| formula | symmetry | functional | theoretical band gap Eg [eV] |
|---|---|---|---|
| monoclinic Y2GaSn | P21/m, no. 11 | r²SCAN | 0.0 |